First-principles data

- bare WC(0001), ending in W, ordered monolayer of the carboxylic acid C5H10O2 (R-COOH → RCOO* + ½ H2, R = butyl), 4.55 molecules per nm², 1 per cell: rev-vdW-DF2 (remark: this kind of calculation missed its lab check; a carboxylate has bent over, and binds through its carbon too) d$_{SAM}$ (top uncoated-surface atom to top adsorbate atom, excl. H) 6.3 Å
- bare RuAl(110), ordered monolayer of the carboxylic acid C9H18O2 (R-COOH → RCOO* + ½ H2, R = octyl), 5.32 molecules per nm², 2 per cell: rev-vdW-DF2 (remark: this kind of calculation missed its lab check; r2SCAN+rVV10's magnetism here may be an artefact) d$_{SAM}$ (top uncoated-surface atom to top adsorbate atom, excl. H) 11.5 Å
- bare Ru(0001) substrate, ordered monolayer of the thiol C18H38S (R-SH → RS* + ½ H2, R = octadecyl), Γ = 4.54 molecules nm⁻², 2/cell: rev-vdW-DF2 (remark: this kind of calculation missed its lab check) d$_{SAM}$ (top uncoated-surface atom to top adsorbate atom, excl. H) 20.4 Å
- OH-saturated 4H-SiC(0001), each outermost Si carrying one OH, ordered monolayer of the aminosilane C16H34F3NSi (O-H* + R-SiMe2(NMe2) → O-SiMe2R* + HNMe2, R = 12,12,12-trifluorododecyl), Γ = 3.05 molecules nm⁻², 1/cell: rev-vdW-DF2 (remark: this kind of calculation missed its lab check; on the hexagonally stacked one of this polytype's two terraces; the reference surface relaxed to a lower form) d$_{SAM}$ (top uncoated-surface atom to top adsorbate atom, excl. H) 13.2 Å
- bare Co(0001) substrate, ordered monolayer of the phosphonic acid C6H6F9O3P (R-PO(OH)2 → RPO3H* + ½ H2, R = 1H,1H,2H,2H-perfluorohexyl), Γ = 3.17 molecules nm⁻², 1/cell: rev-vdW-DF2 (remark: this kind of calculation missed its lab check) d$_{SAM}$ (top uncoated-surface atom to top adsorbate atom, excl. H) 9.7 Å
- bare TiC(100), ordered monolayer of the carboxylic acid C9H18O2 (R-COOH → RCOO* + ½ H2, R = octyl), 4.29 molecules per nm², 2 per cell: rev-vdW-DF2 (remark: this kind of calculation missed its lab check) d$_{SAM}$ (top uncoated-surface atom to top adsorbate atom, excl. H) 10.8 Å
- bare Rh(111), ordered monolayer of the carboxylic acid C7HF5O2 (R-COOH → RCOO* + ½ H2, R = pentafluorophenyl), 3.22 molecules per nm², 2 per cell: rev-vdW-DF2 (remark: this kind of calculation missed its lab check) d$_{SAM}$ (top uncoated-surface atom to top adsorbate atom, excl. H) 8.4 Å
- unpassivated (010) face of β-Ga$_{2}$O$_{3}$, ordered monolayer of the sulfonic acid C4H10O3S (R-SO3H → RSO3* + H*, R = butyl, H* on a surface anion), Γ = 4.37 molecules nm⁻², 3/cell: rev-vdW-DF2 (remark: this kind of calculation missed its lab check) d$_{SAM}$ (top uncoated-surface atom to top adsorbate atom, excl. H) 6.8 Å
- bare Au(111) substrate, ordered monolayer of the phosphonic acid C11H25O4P (R-PO(OH)2 → RPO3H* + ½ H2, R = 11-hydroxyundecyl), Γ = 4.58 molecules nm⁻², 1/cell: rev-vdW-DF2 (remark: this kind of calculation missed its lab check; without the herringbone reconstruction) d$_{SAM}$ (top uncoated-surface atom to top adsorbate atom, excl. H) 15.0 Å
- bare (10$\bar{1}$0) surface of GaN, ordered monolayer of the phosphonic acid C12H27O3P (R-PO(OH)2 → RPO3H* + H*, R = dodecyl, H* on a surface anion), Γ = 4.06 molecules nm⁻², 2/cell: rev-vdW-DF2 (remark: this kind of calculation missed its lab check; protons moved, so the layer isn't quite the equation's product) d$_{SAM}$ (top uncoated-surface atom to top adsorbate atom, excl. H) 14.3 Å
- bare Nb(110) substrate, ordered monolayer of the carboxylic acid C9H18O2 (R-COOH → RCOO* + ½ H2, R = octyl), Γ = 3.72 molecules nm⁻², 2/cell: rev-vdW-DF2 (remark: this kind of calculation missed its lab check; a carboxylate has bent over, and binds through its carbon too) d$_{SAM}$ (top uncoated-surface atom to top adsorbate atom, excl. H) 8.7 Å